First-principles data

Task: estimate the B3LYP result for triclinic RuOs₂P₁₂ (P1̄).
Answer: computed band gap Eg 2.48 eV

Task: estimate the PBEsol result for a (101̄0)-oriented hexagonal Au₅Cu surface (P6̄2m) (thickness t = 12.7 Å).
Answer: γ_surf 1.25 J/m2

Task: estimate the PBEsol result for a (110)-oriented tetragonal Ti₅TaCo₄ surface (P4/mmm) (thickness t = 4.2 Å).
Answer: WF 4.17 eV

Q: What does AK13 give for Ba4CoTaO8 (Cmmm)?
A: The largest local spin magnetic moment μ_spin is 2.997 μ_B.

Q: What does r2SCAN give for a (101̄1)-oriented hexagonal PdAg₃ surface (P6₃/mmc) (thickness t = 10.1 Å)?
A: The WF is 4.39 eV.

Q: What does RPA@r2SCAN give for tetragonal Ti₄Ta₂CoNi (P4/mmm)?
A: The mixing enthalpy with respect to P4/mmm Ti₂TaNi and P4/mmm Ti₂TaCo is 8.399 meV/atom.

Q: What does B1WC give for Sn3GeSi2 (Cm)?
A: The computed widest DOS gap near the Fermi level EF is 0.839 eV and the computed highest occupied to lowest unoccupied eigenvalue gap is 0.839 eV.

Q: What does GAM give for rhombohedral Sc₄PdCu₂Ga (R3̄m) (remark: doubtful: it includes the strain energy of another functional's geometry)?
A: The ΔEf is -0.39 eV/atom.

Task: estimate the HSE06 result for a (11-20) film of BaRhTeO6 (about 8 Å thick (on the ordered crystal's own axes), with S for the outermost O).
Answer: WF 5.84 eV

Task: estimate the HSE12s+SOC result for the (100) surface of InTeS (Cmcm) (7.8 Å film).
Answer: computed band gap Eg 0.00 eV

Task: estimate the r2SCAN+SOC result for neutral carbon at an interstitial site (Cᵢ) in hexagonal YPd₃Al₂ (P6₃/mmc) (supercell size: 36 atoms).
Answer: electronic density of states near the Fermi level (within about 0.4 eV) 0.406 states/eV per atom

Q: What does MS0 give for a substitutional niobium impurity at the cadmium site (NbCd) in chalcopyrite cadmium silicon diarsenide (1 out of 10)?
A: The total magnetization of the cell is 1 μ_B and the largest local spin magnetic moment μ_spin is 0.658 μ_B.